First-principles data

formula  system  theory  remark  result
amorphous 4:1:1 indium-gallium-zinc oxide  O atom (bonded to 2 In and 1 Ga; 3.98 Å from the defect) at an O vacancy with one H 3.5 Å away (charge -1; as H on metal; the missing O was bonded to 2 In and 1 Ga; the metals nearest to the vacant site are In at 1.7 Å, In at 1.8 Å, In at 2.1 Å, In at 3.0 Å and In at 3.6 Å)  r²SCAN  not checked against measurements; a learned potential made the glass; it may ionize in a larger cell; metals trap two of the electrons, and in HSE06 such forms are almost never as stable as charge +1; without the cell's charged background, about 0.2 eV higher per unit of positive charge; with the core hole its sign may differ  initial-state O 1s binding-energy shift (relative to its element's mean in the defect-free film) -0.17 eV; initial-state O 1s binding-energy shift (relative to the same atom without the defect) -0.22 eV
Cu substituting for Si at the (111) twin boundary in MnP-type NiSi  most stable site, one solute atom per 1.14 nm²  r²SCAN  -  shortest Cu-Si distance from the solute 2.19 Å; shortest Cu-Ni distance from the solute 2.36 Å; Bader charge of the Cu solute -0.14 e; Voronoi volume of the Cu solute 13.0 Å³